* hydrogenated amorphous silicon nitride (a-SiN:H, 20 at.% H, Si₄₄N₆₂H₂₆ supercell), one Ne atom, diffusion bottleneck in one simulation cell, ring of 6 Si + 6 N, center 1.18 Å from the nearest unperturbed host atom, closest contact d(Ne–H) = 1.85 Å: r²SCAN+rVV10 (remark: the glass is a bond-switching model) hop length d over the migration barrier 5.1 Å, maximum displacement of any glass atom between the initial and final states of the hop 0.4 Å, saddle-point energy of that single hop relative to its higher-energy endpoint (lower-precision settings) 1.22 eV, Em of that single hop from its lower-energy site (coarser settings) 1.91 eV
* Sb + CF₃ dissociation channel of the isolated Sb(CF₃) molecule: B2GP-PLYP-D3(BJ)//ωB97X-D3(BJ) (remark: not checked against measurements) bond dissociation energy at 0 K 1.98 eV
* gas-phase reaction Al(N(CH3)2)3 → Al(CH3NCH2)(N(CH3)2)2 + H: optB88-vdW//PBE0-D3(BJ) (remark: not checked against measurements) 298 K enthalpy of reaction 365.4 kJ mol⁻¹
* aqueous half-reaction [MoOF3(OH)(H2O)] + e⁻ ⇌ [MoOF3(OH)(H2O)]⁻: ωB97M-V/C-PCM//B3LYP-D4 with no outer waters and a literature proton hydration energy (remark: the same calculation in ωB97M-V/SMD missed its lab check) standard-state reduction potential referenced to SHE 0.94 V
* aqueous reaction H3PO4 + Ti(OH)3(OTiF(OH)2) → TiF(OH)2(OP(O)(OH)2) + Ti(OH)4, in pure water, 1 M undissociated molecules, continuum solvation only: DLPNO-CCSD(T)/CBS//B3LYP-D4 plus ωB97M-V/SMD solvation (remark: checked against only a few measurements) free energy of reaction ΔGr (T = 25 °C) 6.4 kJ mol⁻¹
* single Rh adatom at an A-type step on Rh(111) with Ru in every other edge site: transition-state theory on RPBE with PBEsol's prefactor (remark: the same calculation in r2SCAN+rVV10 missed its lab check on barriers; the slab's magnetism may be an artefact; the added element's arrangement is assumed; the prefactor is assumed, and may be tenfold off) single-path rate of adatom descent at the step via atomic exchange at 25 °C 320000 s⁻¹, single-path rate of adatom descent at the step via atomic exchange at 100 °C 7.9e+06 s⁻¹, single-path rate of adatom descent at the step via atomic exchange at 250 °C 3e+08 s⁻¹, single-path rate of adatom descent at the step via atomic exchange at 400 °C 2.3e+09 s⁻¹
* gas-phase dissociation SiMe2Br → SiMeBr + CH3: PBE0-D3(BJ)//ωB97X-D3(BJ) (remark: not checked against measurements) bond dissociation energy at 0 K 2.53 eV
* Mo at the coincidence interface of Rh(111) with O-terminated α-quartz SiO2(0001), substituting for Rh 0.4 Å from the interface plane, one solute atom per 0.81 nm², matched at 13:4 surface cells, rotated by 13.9°, SiO2 strained by -1.5% and -1.5%: DFT-r2SCAN (remark: not checked against measurements; an idealized interface, with no sites tried inside the SiO2) segregation energy ΔE_seg from a bulk Rh substitutional site (negative if bound) -0.25 eV
* InGaZnO4 in P2/m, Al on Ga's site next to interstitial O, Ga and Zn ordered in rows, charge +2: DFT-r2SCAN Bader charge on a single Zn atom at 3.1 Å from the defect centre 1.33 e, Bader charge on a single Zn atom at 3.2 Å from the defect centre 1.33 e, Bader charge on a single In atom at 3.2 Å from the defect centre 1.94 e, Bader charge on a single O atom at 3.3 Å from the defect centre -1.29 e, Bader charge on a single O atom at 3.4 Å from the defect centre -1.26 e, Bader charge on a single In atom at 3.4 Å from the defect centre 1.95 e
* Be-doped rock-salt MgO (1 Be replacing Mg in 16 formula units), monoclinic Cm film, (001) epitaxy, isotropic in-plane strain +1%, pseudocubic b ≥ a: PBEsol on r²SCAN+rVV10 geometries (remark: not checked against measurements) ⟨Z*aa⟩ of Mg 1.97 e, site-averaged b-axis Born effective charge of magnesium 1.97 e, Born effective charge along c averaged over all Mg ions 1.96 e, ⟨Z*aa⟩ of Be 2.00 e, site-averaged b-axis Born effective charge of beryllium 2.00 e, Born effective charge along c averaged over all Be ions 2.05 e
* Ir(111) slab with a p(2×2) array of O adatoms in threefold fcc positions (¼ monolayer), surface Ir atom (bonded to H and 9 Ir; 1.2 Å below the adsorbate-free surface's top heavy atom) beside reacted pyridine (split into C5H4N (on Ir and O) and H (on Ir)), surface concentration Γ = 0.98 nm⁻²: r²SCAN ΔSCF on r²SCAN+rVV10 geometries (remark: its lab check passed, but had no case like this; other products may be lower) Ir 4f7/2 XPS peak position on a Fermi-referenced binding-energy scale calibrated with one measured line 60.67 eV, ΔBE(Ir 4f7/2) vs. the substrate peak -0.14 eV, initial-state contribution to the Ir 4f7/2 core-level shift relative to the substrate peak -0.31 eV, Ir 4f7/2 final-state shift vs. the substrate line 0.17 eV
* (101) face of α-cristobalite (SiO₂) bearing 4.9 single silanols (≡Si–OH) per square nanometre, reaction O-SiH(NMe2)2* + NH2 → O-SiH(NMe2)(NMeCH2)* + NH3 (hydrogen abstraction by a radical; following O-H* + SiH(NMe2)3 → O-SiH(NMe2)2* + HNMe2; the grafted Si is bonded to one O of the surface), simulation box cross-sectional area: 1.63 nm2: transition-state theory on r²SCAN+rVV10 (remark: not checked against measurements; depends by tenths of an eV on whether the radical is hydrogen-bonded; depends on whether the radical takes a hydrogen bond) log10 of the barrier-crossing rate in s⁻¹ per vacant site from the gas phase at 100 °C and 1 Torr 4.3, log10 of the barrier-crossing rate in s⁻¹ per vacant site from the gas phase at 200 °C and 1 Torr 4.0, log10 of the barrier-crossing rate in s⁻¹ per vacant site from the gas phase at 300 °C and 1 Torr 3.9, log10 of the barrier-crossing rate in s⁻¹ per vacant site from the gas phase at 400 °C and 1 Torr 3.8, log10 surface reaction rate constant (s⁻¹, from the adsorbed state, 100 °C) 11.5, log10 surface reaction rate constant (s⁻¹, from the adsorbed state, 200 °C) 11.7
* the reaction AlH(CH3)F* → AlHF* + CH3* on Al/Rh-terminated RhAl(110): harmonic transition-state theory on optB88-vdW//rev-vdW-DF2 (remark: the same calculation in rev-vdW-DF2 missed its lab check on barriers; a bond is so stretched that an adsorbate may be little more than its pieces) log10 of the site-normalized backward rate constant in s⁻¹ at unit coverages, 300 °C 9.5
* a single Mo adatom on Si(100)-(2×1), with one Cl on each dimer atom: r²SCAN+rVV10 (remark: this method missed its lab check on metal adatoms; the adatom is metastable, as it's lower once it enters or rearranges the surface; it lies within the top layers, so is no ordinary adatom) adatom binding energy relative to the free atom (negative = bound) -3.021 eV
* gaseous Rh(OMe)3, name: trimethoxorhodium: ωB97X-D3(BJ) vibrational zero-point energy 3.432 eV
* hydroxylated (1̄11)-oriented monoclinic HfO₂ surface with 2.3 × 10¹⁴ terminal and 2.3 × 10¹⁴ bridging OH per cm², gain peak (mostly the O-H stretch of weakly hydrogen-bonded OH bonded to Hf; the lower in wavenumber of 2 such) in the infrared difference spectrum (after less before, reacting groups only, field normal to the surface, 20 cm-1 line width) of the step O-H* + HfI4 → O-HfI3* + HI, computational cell 1.3 nm² in area: r²SCAN+rVV10 (remark: not checked against measurements; the product may have lower forms) per-cell gain in infrared absorption intensity, given as that of one equally tall line 28 km/mol
* gas-phase dissociative attachment (e + Al(OH) → OH + Al⁻): CCSD(T)//ωB97X-D3(BJ) (remark: not checked against measurements) thermochemical reaction threshold ΔE(0 K) 5.19 eV
* rutile (titanium(IV) oxide), Ge_Ti, best-case growth conditions for incorporation, μ_Ge = -3.25 eV and μ_Ti = -7.76 eV with the elemental standard states as zero: r²SCAN with HSE06 band edges (remark: not checked against measurements) ΔEf(q = +2) with the Fermi energy at the VBM 0.15 eV, ΔEf(q = 0) with the Fermi energy at the VBM 0.19 eV, formation energy ΔEf with the Fermi level at the center of the bandgap 0.19 eV
* gas-phase dissociative ionization e⁻ + Rh(NH2)(chd) → Rh(NH2)⁺ + chd + 2 e⁻, chd: 1,3-cyclohexadiene: ωB97M-V//ωB97X-D3(BJ) (remark: not checked against measurements) thermochemical reaction threshold ΔE(0 K) 10.18 eV
* transfer of one H atom from adsorbed SiH₂N(C(CH₃)(NCH(CH₃)₂))(CH(CH₃)₂) to the Ni-terminated δ-Ni₂Si(100) surface (cell axes b < a < c) to leave adsorbed SiHN(C(CH₃)(NCH(CH₃)₂))(CH(CH₃)₂): rev-vdW-DF2 (remark: this method missed its lab check) barrier height from the adsorbed reactant to the transition state 0.31 eV
* MgO in Fm-3m, interstitial P, in the lowest form on its migration path: DFT-HSE06 (remark: not checked against measurements) relaxation volume (charge state -1, electron reservoir at the VBM) 35.6 Å³, ΔV_rel (q = -1, EF = EC) 25.3 Å³
* anatase TiO2 with 2 N for O and 1 O vacancy in 16 formula units, lowest arrangement found, stress-free, space group Pm, the ideal anatase cell's axes a ≤ b: PBEsol on r²SCAN+rVV10 geometries (remark: not checked against measurements) ⟨Z*aa⟩ of N -0.90 e, site-averaged b-axis Born effective charge of nitrogen -5.27 e, Born effective charge along c averaged over all N ions -3.23 e
* Si₄O₅N₂ on (001)-oriented Si, Si dangling bond (backed by three Si, a centre of the Pb family) with added Cl near the interface, distance from interface 1 into the Si: 0.9 Å: DFT-r2SCAN (remark: one site in one model; the site was built around H, so may be tight; a lower structure may be missing; not checked against measurements) chlorine binding energy (positive when bound, relative to the free atom) for a charge-conserving reaction at q = 0 2.30 eV, BE relative to gas-phase atomic Cl (EF − EV = 0 in Si, positive = favorable binding) 2.30 eV, binding energy relative to an isolated Cl atom with the Fermi level at Si midgap (positive = bound) 2.30 eV, chlorine binding energy referenced to the free atom for a Fermi level at the silicon conduction band edge (positive when bound) 2.30 eV
* a vacancy of Zn at the 180° domain wall on (21-30) in wurtzite ZnO, an IDB* with a kink every 2½ cells, whose step moves those kinks, charge -2, one defect per 89 Å² of wall: PBEsol on r²SCAN+rVV10 geometries (remark: not checked against measurements; uncorrected for its images' field, which can attract the wall) defect-to-DW binding energy (positive means attraction) 0.340 eV, absolute value of the defect energy difference between the two domains 0.000 eV
* a 5-atom Ti cluster on W(110), lowest heaped or upright form: r²SCAN+rVV10 minimum Ti–Ti distance within the cluster 2.44 Å, distance to the nearest surface W atom 2.43 Å, cluster net charge from Bader analysis 2.74 e, net Hirshfeld spin moment of the cluster 3.2 Bohr magnetons, binding energy of the cluster to the surface, relative to the free cluster in the same frozen geometry (positive if bound) 15.90 eV
* a-In-Zn-O (cation ratio In:Zn = 1:3), O atom (neighbours Zn at 2.10 Å (which has 5 O), In at 2.14 Å (5 O), In at 2.17 Å (5 O), In at 2.19 Å (5 O); 3.12 Å from the defect) at an O vacancy (charge +1; the missing O was bonded to 2 In and 2 Zn; nearest metals In at 2.0 Å, Zn at 2.4 Å, In at 2.5 Å, Zn at 2.7 Å and Zn at 2.8 Å): DFT-r2SCAN (remark: a learned potential made the glass; it may ionize in a larger cell; this form is never the stable one in HSE06) s-orbital spin population in the atom's PAW sphere 0.004 electrons, spin-up minus spin-down p occupancy of the atom's PAW sphere 0.044 electrons
* cubic ruthenium monoaluminide in No. 221, step along [010] on the Al-terminated (100) surface, not reconstructed, height of one monolayer: r²SCAN+rVV10 on rescaled PBEsol geometries (remark: this method missed its lab check; not resolved from 1) ratio of this step's formation energy per unit length to that of the step along [011] 1.01
* isolated neutral F–Cu atom pair, head-on impact, CM-frame energies, lowest electronic state obtained: scalar-relativistic PBE0 (remark: not checked against measurements) closest-approach distance at 1000 eV 0.3984 Å, closest-approach distance at 3000 eV 0.2561 Å
* a-Ta₂O₅ with a surface OH coverage of 4.7 per nm², reaction O-H* + MoO2Cl2 → O-MoO2Cl* + HCl, 1.27 nm² of surface per supercell: rev-vdW-DF2//r²SCAN+rVV10 (remark: r2SCAN+rVV10 missed its lab check on barriers; a higher saddle may lie on the way; a lower path may exist; a proton moves first, over the path's highest saddle; one patch of a glass that a learned potential made; other bonds change too; the slab has a lower form) transition-state energy (relative to the separated reactants, after a proton's move) -1.14 eV
* beta-trisilicon tetranitride, Rhᵢ, most stable configuration of each charge state: DFT-HSE06 (remark: the supercell may bias an open shell's anisotropy; it may have changed its form; not checked against measurements) ε(+1/0) − E_VBM for the lowest-energy orientation under [100] uniaxial stress at -1% strain 3.055 eV
* decomposition of adsorbed SiI₃OC(CH₃)(CHC(CH₃)(O)) to adsorbed acetylacetonate and adsorbed SiI₃ on the silicon-terminated (011) surface of IrSi (indexed with b < a < c), acac: acetylacetonate: optB88-vdW//rev-vdW-DF2 (remark: the same calculation in rev-vdW-DF2 missed its lab check; only an estimate, as no saddle converged; further bonds break past the saddle) transition-state energy relative to the gas-phase reactant -1.81 eV
* 4-layer MoS₂ structure ordered AbA, BaB, AbA, BaB from bottom to top, atomic planes listed from the bottom, A/B/C for anions and a/b/c for cations: rev-vdW-DF2 with spin-orbit coupling (remark: not checked against measurements) VBM at Γ relative to the vacuum level above -5.570 eV, layer 1 contribution to the VBM (layers counted from the bottom) 10 %, layer 2 contribution to the VBM (layers counted from the bottom) 40 %, layer 3 contribution to the VBM (layers counted from the bottom) 40 %, layer 4 contribution to the VBM (layers counted from the bottom) 10 %, CB edge position (0.53 of the way from the zone centre to K) vs. top vacuum level -4.594 eV